DFT results

cubic titanium nitride (space group Fm-3m, cubic), close-packed ledge of type B (triangular microfacet) on the (111) surface, Ti-terminated,, unreconstructed single-layer step, vicinal (221) surface, terrace width 8.6 Å, second most stable edge termination in PBEsol at mid-range chemical potentials, lowest-coordinated atom Ti (CN 2), deficit of 0.33 N atoms per period relative to bulk and terraces, for the Ti atom with CN 2 (cutoff 2.53 Å)
functional: DFT (PBEsol)
atomic shift from the bulk-truncated position perpendicular to the vicinal plane (positive toward the vacuum): -0.22 Å
mean bond-length relaxation (d − d$_{bulk}$)/d$_{bulk}$: -6.1 %
mean energy of the filled d states (E$_F$ set to zero): -2.00 eV

RuAl (space group Pm-3m), kink in the step along [1-11] on the (110) surface, unreconstructed, from the vicinal (6 5 -2) surface with kinks 8.6 Å apart and terraces 8.0 Å wide, the sort of kink that has 0.5 fewer Al atoms than the crystal and its terraces would have, for the Ru atom with 13 neighbours within 3.09 Å
functional: DFT (PBEsol)
atomic shift from the bulk-truncated position perpendicular to the vicinal plane (positive toward the vacuum): 0.35 Å
mean bond-length relaxation (d − d$_{bulk}$)/d$_{bulk}$: 1.9 %
mean energy of the filled d states (E$_F$ set to zero): -2.50 eV

(111) cubic lithium fluoride surface (space group Fm-3m, cubic), Li atom 2.35 Å below the topmost atom on the Li-terminated side of a relaxed 16.1 Å thick (1×1) slab, other side F-terminated, cleaved between planes 1.15 Å apart
functional: r2SCAN meta-GGA
remark: a lower structure may be missing; may depend on the slab's thickness
z − z$_{bulk}$ (z along the outward surface normal): -0.13 Å
in-plane displacement from the bulk position: 0.00 Å
Bader charge: 0.91 e
nearest Li–F separation: 1.905 Å
magnetic moment on the atom: 0.00 μB

(0001) trigonal hafnium disulfide surface (space group P-3m1, trigonal), 1T polytype, sulfur-terminated on both sides, 17.6 Å slab relaxed in a 1×1 cell, cut across a 3.00 Å interplanar gap, for the outermost S atom
functional: r2SCAN+rVV10
z − z$_{bulk}$ (z along the outward surface normal): 0.00 Å
in-plane displacement from the bulk position: 0.00 Å
Bader charge: -1.09 e
nearest S–Hf separation: 2.54 Å